DFT results

[r2SCAN+rVV10] C₄H₁₁ClSi in No. 33: E(VB) − E(VB−1) = 0.00 eV
[r²SCAN] K₆HF₅ in No. 12: E(VB) − E(VB−1) = 2.56 eV
[r²SCAN] AgNa₄Cl₅ in No. 71: E(VB) − E(VB−1) = 0.32 eV
[r2SCAN+rVV10] Ca3Sb2 in P-3m1: E(VB) − E(VB−1) = 0.89 eV
[r²SCAN] Bi₂NaSb₃O₁₁ in No. 201: E(VB) − E(VB−1) = 0.00 eV
[r2SCAN+rVV10] ScCaTlBr₆ in No. 163: E(VB) − E(VB−1) = 0.43 eV
[r2SCAN+rVV10] Bi₂LiCl₇ in No. 2: E(VB) − E(VB−1) = 0.03 eV
[r²SCAN] SbAsO₄ in No. 15: E(VB) − E(VB−1) = 0.07 eV
[r2SCAN+rVV10] C₁₃H₁₃F₂NO₅ in No. 2: E(VB) − E(VB−1) = 0.03 eV
[r²SCAN] vanadium dioxyfluoride in No. 1: E(VB) − E(VB−1) = 0.01 eV
[r2SCAN+rVV10] Y3Ag3ZrSe8 in R-3m: E(VB) − E(VB−1) = 0.00 eV
[r2SCAN+rVV10] C₁₅H₉Br₂NO₃ in No. 2: E(VB) − E(VB−1) = 0.00 eV